Simulation summary

We ran transition-state theory on RPBE with r2SCAN+rVV10's prefactor on a single Al adatom on Cu(100) under 1.5% of biaxial tension (remark: not checked against measurements; the prefactor is assumed, and may be tenfold off) and found that its rate per path of exchange with a surface atom (25 °C) is 170000 s⁻¹, its rate per path of exchange with a surface atom (100 °C) is 5.6e+06 s⁻¹, its rate per path of exchange with a surface atom (250 °C) is 3e+08 s⁻¹ and its rate per path of exchange with a surface atom (400 °C) is 2.8e+09 s⁻¹.